Computed values

With RPBE//r2SCAN+rVV10, we obtain for the reaction Zn(NMe3)2* + 2 F* → Zn vacancy + ZnF2(NMe3)2(g) at a top Zn atom (originally bonded to 4 F and 1 O) on surface-fluorinated wurtzite ZnO(10-10), θ(F) = 11.9 nm⁻² (1.34 nm² slab cell) (remark: not checked against measurements; a state may be metastable; the surface is metastable, as it has a lower form) an E_des of the etch product of 0.09 eV. Calculations on the reaction Ru(acac)3* → Ru(acac)3(g) at the added Ru atom (originally bonded to 3 Ru) on Ru(0001) with an adatom (1.57 nm² slab cell) with r2SCAN+rVV10 (remark: not checked against measurements; crowded by its periodic images; its electronic state is in doubt) yield an E_des of the etch product of 4.42 eV. With RPBE//r2SCAN+rVV10, we obtain for the reaction Mg(NH3)2* + 2 Cl* → Mg vacancy + MgCl2(NH3)2(g) at a top Mg atom (originally bonded to 5 Cl) on (10-14) facet of MgCl2 (1.56 nm² slab cell) (remark: not checked against measurements; a state may be metastable) an E_des of the etch product of 1.09 eV. Calculations on the reaction AlI3* → Al vacancy + AlI3(g) at a top Al atom (originally bonded to 2 O and 2 F) on a-Al2O3 surface, F surface density 7.2 nm⁻² (1.11 nm² slab cell) with RPBE//r2SCAN+rVV10 (remark: not checked against measurements; a state may be metastable; one patch of a glass that a learned potential made; the surface is metastable, as it has a lower form) yield an E_des of the etch product of 0.35 eV. Calculations on the reaction Cr(hfac)3* + 3 H* (on O) → Cr vacancy holding 3 H + Cr(hfac)3(g) at a top Cr atom (originally bonded to 5 O) on clean (01-12) surface of Cr2O3 (1.32 nm² slab cell) with rev-vdW-DF2//r2SCAN+rVV10 (remark: not checked against measurements; a state may be metastable; crowded by its periodic images) yield an E_des of the etch product of 3.38 eV. With HSE06-D3(BJ)//r2SCAN+rVV10, we obtain for the reaction Mn(NH3)* + 2 Cl* → Mn vacancy + MnCl2(NH3)(g) at a top Mn atom (originally bonded to 5 Cl) on (10-14) facet of MnCl2 (1.58 nm² slab cell) (remark: not checked against measurements) an E_des of the etch product of 2.99 eV. With RPBE//r2SCAN+rVV10, we obtain for the reaction InCl3(NH3)2* + 3 H* (on O) → In vacancy holding 3 H + InCl3(NH3)2(g) at a top In atom (originally bonded to 5 O) on bare bixbyite In2O3(111) (1.78 nm² cell) (remark: not checked against measurements) an E_des of the etch product of 1.13 eV. Calculations on the reaction Al(CH3)* + 2 F* → Al vacancy + AlF2(CH3)(g) at a top Al atom (originally bonded to 5 F) on (11-20) surface of α-AlF3 (1.39 nm² slab cell) with ωB97M-V//r2SCAN+rVV10 (remark: not checked against measurements) yield an E_des of the etch product of 3.97 eV.